Y3Si6N11 in P4bm
functional: r2SCAN meta-GGA
remark: signs depend on the cell's orientation
electrons' part of the Pockels coefficient (r13): -0.60 pm/V
electrons' part of the Pockels coefficient (r33): 0.32 pm/V
electrons' part of the Pockels coefficient (r51): -0.62 pm/V

Cd2TeSe in P3m1, p-type transport
functional: r2SCAN + spin-orbit coupling
remark: The undoped crystal's own electrons and holes change the coefficient by 10 μV/K or more up to 10¹⁸ per cm³ at 600 K and up to 10¹⁹ at 900 K, and the second set's often at heavier doping and lower temperature too. Those values, of which some even have their sign reversed, hang on the gap, and on giving electrons and holes the same relaxation time. r2SCAN usually makes a gap too narrow. HSE06 gives these bands a gap of 0.78 eV
Seebeck coefficient at 900 K (doping 1e+18 per cm³): -67 μV/K
Seebeck coefficient at 900 K (doping 1e+19 per cm³): 336 μV/K
Seebeck coefficient at 900 K (doping 1e+20 per cm³): 203 μV/K
Seebeck coefficient at 900 K (doping 1e+21 per cm³): 80 μV/K

KLaPdO3 in C2/m
functional: r2SCAN meta-GGA
static permittivity: 13.7

Ba2ZnSbP in P21/m
functional: r2SCAN meta-GGA
band edge's slope at 300 K (conduction edge at a fixed lattice): -0.15 meV/K
band edge's zero point shift (conduction edge at a fixed lattice): -33 meV
band edge's shift at 300 K (conduction edge at a fixed lattice): -66 meV

monoclinic AlNbO4
functional: r2SCAN meta-GGA
remark: without LO-TO splitting
top optical phonon: 945 cm⁻¹

Ba3Sb2P in P-62m, at 300 kelvin
functional: r2SCAN+rVV10
lattice thermal conductivity: 1.9 W/(m K)
isotopically pure lattice thermal conductivity: 1.9 W/(m K)
lattice thermal conductivity in 100 nm grains: 1.3 W/(m K)
lattice thermal diffusivity: 1.8 mm²/s
isochoric heat capacity: 1.03 MJ/(m³ K)
heat capacity weighted anharmonic linewidth percent of frequency: 2.1

BiTa7O19 in P-6c2
functional: r2SCAN meta-GGA
remark: signs depend on the cell's orientation
ions' part of the Pockels coefficient (r22): -0.65 pm/V

Pb2(BO3)Br in P321
functional: r2SCAN meta-GGA
powder d: 3.20 pm/V
largest d with pump and harmonic polarised alike: 4.64 pm/V
Miller ratio: 0.119 pm/V

takedaite (Ca3(BO3)2)
functional: r2SCAN meta-GGA
remark: without LO-TO splitting
top optical phonon: 1275 cm⁻¹

Sr2MgP2 in Cmc2_1
functional: r2SCAN+rVV10
volume: 26.6 Å³ per atom

Cs2LiAl3F12 in R-3m
functional: r2SCAN meta-GGA
electron Frohlich coupling: 4.92
electron polaron binding: 211 meV
electron polaron mass: 1.9 m_e
mean longitudinal polar phonon: 40 meV

Ba7Nb(BO3)6 in R-3
functional: r2SCAN meta-GGA
energy above hull: 9 meV/atom
cohesive energy: 6.40 eV/atom
density: 4.89 g/cm³

Gd3Bi5O12 in I-43m, at 300 kelvin
functional: r2SCAN meta-GGA
lattice thermal conductivity: 1.4 W/(m K)
isotopically pure lattice thermal conductivity: 1.4 W/(m K)
lattice thermal conductivity in 100 nm grains: 1.0 W/(m K)
lattice thermal diffusivity: 0.68 mm²/s
isochoric heat capacity: 2.04 MJ/(m³ K)
heat capacity weighted anharmonic linewidth percent of frequency: 4.7

BaSrHfS4 in I4mm
functional: r2SCAN+rVV10 and r2SCAN
strongest infrared line: 386 cm-1
strongest infrared line's intensity: 1674 km/mol
total infrared intensity: 5162 km/mol
highest polar longitudinal frequency: 443 cm-1

D022 VNi3 in I4/mmm
functional: r2SCAN meta-GGA
electron phonon coupling lambda: 0.19
three lowest branches share of lambda: 26 %
superconducting temperature: 0.00 K
superconducting temperature anisotropic: 0.00 K
Sommerfeld coefficient with phonon enhancement: 6.1 mJ/(K² mol of formula units)
states of both spins at Fermi level: 0.54 per eV per atom

In3GaO6 in Ia-3, p-type transport
functional: r2SCAN + spin-orbit coupling
Seebeck coefficient at 900 K (doping 1e+18 per cm³): 870 μV/K
Seebeck coefficient at 900 K (doping 1e+19 per cm³): 672 μV/K
Seebeck coefficient at 900 K (doping 1e+20 per cm³): 474 μV/K
Seebeck coefficient at 900 K (doping 1e+21 per cm³): 276 μV/K

Cu2ZrTe2Se in C2/m
functional: HSE06 + spin-orbit coupling
undoped Seebeck coefficient (300 K): 382 μV/K
undoped Seebeck coefficient (600 K): 157 μV/K
undoped Seebeck coefficient (900 K): 102 μV/K

DyMoO4F in P2_1/c, at 600 kelvin
functional: r2SCAN meta-GGA
lattice thermal conductivity: 1.5 W/(m K)
isotopically pure lattice thermal conductivity: 1.5 W/(m K)
lattice thermal conductivity in 100 nm grains: 1.3 W/(m K)
lattice thermal diffusivity: 0.54 mm²/s
isochoric heat capacity: 2.73 MJ/(m³ K)
heat capacity weighted anharmonic linewidth percent of frequency: 6.4

SrSnF6 in Fm-3m
functional: r2SCAN meta-GGA
remark: has imaginary modes
electronic permittivity: 1.79
ionic permittivity: 2.47
refractive index: 1.34
birefringence: 0.000
reflectance below the gap: 0.021
electronic polarisability: 8.34 Å³ per formula unit

CrP2 in C2/m
functional: r2SCAN meta-GGA
resistivity rise at 300 K: 0.43 % per K
resistivity at 77 K: 3.0 μΩ cm
resistivity of 8nm wire along best of three axes at 300 K: 53 μΩ cm
current weighted mean free path at 300 K: 8.2 nm
Drude lifetime at 300 K: 22 fs
electronic thermal conductivity by Wiedemann Franz at 300 K: 16 W/(m K)

CaCu2O4 in I4_1/a, negative charge carriers (e⁻)
functional: r2SCAN + spin-orbit coupling
remark: The undoped crystal's own electrons and holes change the coefficient by 10 μV/K or more up to 10¹⁹ per cm³ at 900 K, and the second set's often at heavier doping and lower temperature too. Those values hang on the gap, and on giving electrons and holes the same relaxation time. r2SCAN usually makes a gap too narrow
Seebeck coefficient at 300 K (doping 1e+18 per cm³): -628 μV/K
Seebeck coefficient at 300 K (doping 1e+19 per cm³): -430 μV/K
Seebeck coefficient at 300 K (doping 1e+20 per cm³): -236 μV/K
Seebeck coefficient at 300 K (doping 1e+21 per cm³): -77 μV/K

Fr3Fe2Cl9 in P6_3/mmc
functional: r2SCAN+U+rVV10
energy of formation: -1.67 eV per atom

4H-ZnS in P6_3mc, negative charge carriers (e⁻)
functional: HSE06 + spin-orbit coupling
Seebeck coefficient at 600 K (doping 1e+18 per cm³): -380 μV/K
Seebeck coefficient at 600 K (doping 1e+20 per cm³): -63 μV/K

arsenopyrite-type RuSbTe
functional: r2SCAN meta-GGA
static permittivity: 30.2